Task: estimate the r2SCAN result for selenium replacing arsenic at the gallium core of the Lomer edge dislocation in GaAs (F-43m, No. 216) (Burgers vector 1/2⟨110⟩, line along ⟨110⟩, glide plane (001), core structure: 5/7 ring, one defect per 16.0 Å of line) (remark: the crystal between the cell's cores is strongly sheared).
Answer: distance from Se to its nearest atom (in the bulk, charge +1) 2.56 Å and Löwdin charge of Se (in the bulk, charge +1) 0.00 e